1. a-Al2Be2O5 in contact with gallium nitride: r2SCAN with hybrid band edges (remark: a learned potential made the glass) valence-edge offset (barrier for holes from GaN into Al2Be2O5) 1.73 eV
2. AlWO4 [C2/m, no. 12]: r2SCAN elastic shear modulus 154 GPa, Young modulus 387 GPa
3. rhombohedral RbLaO2(10-14) covered by rhombohedral lanthanum aluminate (10-14), coincidence cell 2: r2SCAN+rVV10 ideal work of separation 0.898 J m-2, minimum interfacial distance 2.30 Å, interface dipole (ID) 2.07 eV
4. zircon-type tantalum borate (110) covered by B1 potassium fluoride (100): r2SCAN+rVV10 ideal work of separation 0.509 J m-2, minimum interfacial distance 1.97 Å, interface dipole (ID) -2.52 eV
5. orthorhombic titanium monosilicide (210)/hexagonal aluminum nitride (10-10) Schottky contact: r2SCAN+rVV10 with HSE06 band edges (remark: this method failed a lab check: a barrier's change between two metals on one substrate) Φ_Bn 2.80 eV, Φ_Bp 2.85 eV
6. cubic xenon(100) grown on stannite-type Cu2CdGeTe4(001): r2SCAN+rVV10 with HSE06 band edges valence band offset ΔE_v (positive if lower in Cu2CdGeTe4) -3.36 eV, conduction band offset ΔE_c (positive if lower in Cu2CdGeTe4) 3.09 eV
7. junction between AlxGa1−xN (x = 0.6875) and aluminum nitride, pseudomorphic on In0.14Al0.86N(10−10): HSE06 + SOC (remark: this method failed a lab check: barrier for holes) valence band offset ΔE_v (positive if lower in AlN) 0.362 eV
8. In0.5625Ga0.4375As/Al0.6875Ga0.3125As0.375Sb0.625 on InP(001): HSE06 + SOC conduction band offset ΔE_c (positive if lower in In0.5625Ga0.4375As) 1.04 eV, valence band offset ΔE_v (positive if lower in Al0.6875Ga0.3125As0.375Sb0.625) -0.247 eV, theoretical band gap E_g of In0.5625Ga0.4375As 0.601 eV, theoretical band gap E_g of Al0.6875Ga0.3125As0.375Sb0.625 1.39 eV